Computed values

amorphous SiO2 with 4.1 OH per nm², (ethylcyclopentadienyl)(pyrrolyl)ruthenium adsorbed, 1.45 nm² cell, gas at 10 Pa by transition-state theory on optB88-vdW//r2SCAN+rVV10 (remark: not checked against measurements; one patch of a glass that a learned potential made; the slab has a lower form) -> lg θ_eq for molecular adsorption at 250 °C, with no reactions considered 0.0
amorphous HfO2 with 6.7 OH per nm², imidazole adsorbed, 1.19 nm² cell, gas at 10 Pa by transition-state theory on ωB97M-V//r2SCAN+rVV10 (remark: not checked against measurements; one patch of a glass that a learned potential made) -> lg θ_eq for molecular adsorption at 250 °C, with no reactions considered 0.0
amorphous Al₂O₃ with 7.2 OH/nm², HfCl4 adsorbed on a full inhibitor layer of butylphosphonic acid (bound by BuPO3H2 + OH* → PC4H10O3* + H2O; 5.4 per nm²), cell footprint 1.11 nm², gas pressure set to 10 Pa by transition-state theory on optB88-vdW//r2SCAN+rVV10 (remark: not checked against measurements; one patch of a glass that a learned potential made; the reference layer relaxed to a lower form; the slab has a lower form; with estimated vibrations) -> lg θ_eq for molecular adsorption at 250 °C, with no reactions considered -8.1
clean W(110), Hf(NO3)4 adsorbed on a full inhibitor layer of butanethiol (bound by BuSH → C4H9* + S* + ½ H2; 2.7 per nm²), cell footprint 1.48 nm², gas pressure set to 10 Pa by transition-state theory on optB88-vdW//r2SCAN+rVV10 (remark: not checked against measurements; its electronic state is in doubt; the adsorbed precursor is ionized, so this holds only at about one per cell; with estimated vibrations) -> lg θ_eq for molecular adsorption at 250 °C, with no reactions considered -2.9
clean Ru(0001), tricarbonyl(1,3-cyclohexadiene)ruthenium adsorbed on a full inhibitor layer of (dimethylamino)trimethylsilane (bound by SiMe3(NMe2) → SiC5H14N* + ½ H2; 1.9 per nm²), cell footprint 1.57 nm², gas pressure set to 10 Pa by transition-state theory on optB88-vdW//r2SCAN+rVV10 (remark: not checked against measurements; it binds more strongly between the inhibitors; with estimated vibrations) -> lg θ_eq for molecular adsorption at 250 °C, with no reactions considered -9.2
TiN(111), with a full layer of F in the places of the next N, bis(cyclopentadienyl)ruthenium adsorbed, 0.93 nm² cell, gas at 10 Pa by transition-state theory on rev-vdW-DF2//r2SCAN+rVV10 (remark: not checked against measurements) -> lg θ_eq for molecular adsorption at 250 °C, with no reactions considered -9.1
clean Cu(111), 2,2,6,6-tetramethyl-3,5-heptanedione (enol) adsorbed, cell footprint 1.48 nm², gas pressure set to 10 Pa by transition-state theory on r2SCAN+rVV10 -> lg θ_eq for molecular adsorption at 250 °C, with no reactions considered -3.8
amorphous WO₃ with 4.1 OH/nm² (model of the native oxide on W), MoO2Cl2 adsorbed on a full inhibitor layer of bis(dimethylamino)dimethylsilane (bound by SiMe2(NMe2)2 + 2 H* → SiC4H13N* + C2H7N; 2.0 per nm²), cell footprint 1.46 nm², gas pressure set to 10 Pa by transition-state theory on optB88-vdW//r2SCAN+rVV10 (remark: not checked against measurements; one patch of a glass that a learned potential made; other bonds change too; with estimated vibrations) -> lg θ_eq for molecular adsorption at 400 °C, with no reactions considered -6.9
a-Si₃N₄ with 4.3 NH₂/nm² and 4.3 NH/nm², MoO2Cl2 adsorbed on a full inhibitor layer of butanoic acid (bound by nPrCOOH + NH2* → C4H7O2* + NH3; 4.3 per nm²), less one molecule per cell,, cell footprint 1.16 nm², gas pressure set to 10 Pa by transition-state theory on rev-vdW-DF2//r2SCAN+rVV10 (remark: not checked against measurements; one patch of a glass that a learned potential made; the slab has a lower form; with estimated vibrations) -> lg θ_eq for molecular adsorption at 400 °C, with no reactions considered -8.7